DFT results

* MnGaSn (I4/mmm, tetragonal): DFT-r2SCAN N_3d(EF) of Mn in states/(eV·Mn atom) 0.65, N_4s(EF) of Ga in states/(eV·Ga atom) 0.066, N_4p(EF) of Ga in states/(eV·Ga atom) 0.23, N_5s(EF) of Sn in states/(eV·Sn atom) 0.045, N_5p(EF) of Sn in states/(eV·Sn atom) 0.29
* AuNb₈Se₂₀ (C2/m, monoclinic): r2SCAN+rVV10 N_5d(EF) of Au in states/(eV·Au atom) 0.027, N_4d(EF) of Nb in states/(eV·Nb atom) 0.80, N_4p(EF) of Se in states/(eV·Se atom) 0.12
* LaYPt (P4/nmm): DFT-r2SCAN N_5d(EF) of La in states/(eV·La atom) 1.51, N_4f(EF) of La in states/(eV·La atom) 0.097, N_4d(EF) of Y in states/(eV·Y atom) 0.92, N_5d(EF) of Pt in states/(eV·Pt atom) 0.17
* Sc8NiSn2 (C2/m): DFT-r2SCAN N_3d(EF) of Sc in states/(eV·Sc atom) 0.95, N_3d(EF) of Ni in states/(eV·Ni atom) 0.43, N_5s(EF) of Sn in states/(eV·Sn atom) 0.009, N_5p(EF) of Sn in states/(eV·Sn atom) 0.12
* Zr6PtIn2 (P-62m): DFT-r2SCAN N_4d(EF) of Zr in states/(eV·Zr atom) 0.99, N_5d(EF) of Pt in states/(eV·Pt atom) 0.16, N_5s(EF) of In in states/(eV·In atom) 0.019, N_5p(EF) of In in states/(eV·In atom) 0.28
* Sc6Zn2CO (Fm-3m): DFT-r2SCAN N_3d(EF) of Sc in states/(eV·Sc atom) 0.35, N_3d(EF) of Zn in states/(eV·Zn atom) 0.007, N_2p(EF) of C in states/(eV·C atom) 0.012, N_2p(EF) of O in states/(eV·O atom) 0.003
* Y₄SnPSe₂ (P2/m, monoclinic): r2SCAN+rVV10 N_4d(EF) of Y in states/(eV·Y atom) 0.39, N_5s(EF) of Sn in states/(eV·Sn atom) 0.002, N_5p(EF) of Sn in states/(eV·Sn atom) 0.18, N_3p(EF) of P in states/(eV·P atom) 0.054, N_4p(EF) of Se in states/(eV·Se atom) 0.058
* La₅Sn₃I (P6₃/mcm, hexagonal): DFT-r2SCAN N_5d(EF) of La in states/(eV·La atom) 0.60, N_4f(EF) of La in states/(eV·La atom) 0.049, N_5s(EF) of Sn in states/(eV·Sn atom) 0.003, N_5p(EF) of Sn in states/(eV·Sn atom) 0.10, N_5p(EF) of I in states/(eV·I atom) 0.020